Calculated properties

1. potassium selenate tellurate (K2(H6TeO6)(SeO4)) (C2/c), (10-1)-oriented surface, top layer K, then H, from the bulk band edges: HSE06 conduction band minimum below the vacuum level 1.65 eV
2. (01-12) CaSn(BO3)2 surface (R-3), top layer a half layer of O, then B, O, a half layer of O and CaSn, from the bulk band edges: HSE06 conduction band minimum below the vacuum level 3.02 eV
3. Bi3PS3 (P21/m), (001) surface, ending in S over Bi2P, from the bulk band edges: r2SCAN+rVV10 conduction band minimum below the vacuum level 3.94 eV
4. CsSnSe3 (P-1), (010) surface, ending in Cs over Se, from the bulk band edges: HSE06 conduction band minimum below the vacuum level 3.13 eV
5. cubic diamond (carbon), (110)-oriented surface, top layer C, then C, from the bulk band edges: HSE06 conduction band minimum below the vacuum level 1.55 eV [measured: electron affinity = 1.4 eV (diamond, single crystal, (110) face, oxygen-terminated surface, UPS)]
6. (100) alpha-copper(II) orthoarsenate surface (P2_1/c), top layer Cu, then a half layer of O and O, from the bulk band edges: r²SCAN conduction band minimum below the vacuum level 5.17 eV
7. tolovkite (IrSbS), (100)-oriented surface, top layer SbS, then Ir, from the bulk band edges: r²SCAN conduction band minimum below the vacuum level 3.89 eV
8. (01-12) WMoF6 surface (R-3), top layer a half layer of F, then 2 F and WMo, from the bulk band edges: r2SCAN+U conduction band minimum below the vacuum level 2.50 eV
9. bismuth oxyselenide (Bi2O2Se) (C2/c), (110)-oriented surface, top layer Se, then Bi, from the bulk band edges: r2SCAN+rVV10 conduction band minimum below the vacuum level 3.87 eV
10. (10-12) SrBiTaO6 surface (P-31c), top layer 2 O, then O, from the bulk band edges: r²SCAN conduction band minimum below the vacuum level 5.46 eV
11. HgCdSe2 (I-42d), (101) surface, ending in half a plane of Hg over Se and Hg, from the bulk band edges: r2SCAN+rVV10 conduction band minimum below the vacuum level 5.81 eV
12. (101) orthorhombic distrontium silicide surface, top layer Sr, then Si, from the bulk band edges: HSE06 conduction band minimum below the vacuum level 1.98 eV
13. Y2O2(SO4) (C2/c), (310) surface, ending in O over 4 O, from the bulk band edges: r²SCAN conduction band minimum below the vacuum level 1.48 eV
14. argentic oxide (AgO) (P2_1/c), (10-1)-oriented surface, top layer O, then 2 Ag, from the bulk band edges: HSE06 conduction band minimum below the vacuum level 5.33 eV
15. holmium aluminium borate (HoAl3(BO3)4) (R32), (11-23)-oriented surface, top layer 3 O, then B, from the bulk band edges: r²SCAN (remark: 4f levels left out) conduction band minimum below the vacuum level 1.33 eV
16. (010) SrLaAgTe3 surface (Cmcm), top layer Sr, then 2 Te, from the bulk band edges: r2SCAN+rVV10 conduction band minimum below the vacuum level 2.55 eV